DFT results

## NiCp2 adsorbed on Ni/Si-terminated NiSi(111) precovered with 7.8 Ni per nm², 1.54 nm² cell
optB88-vdW//rev-vdW-DF2 results
remark: the same calculation in rev-vdW-DF2 missed its lab check on clean surfaces; an adsorbate's ring lies on the surface, and has nearly left its metal; it binds differently on the clean surface
change in adsorption energy from the clean surface (positive if weaker): -1.32 eV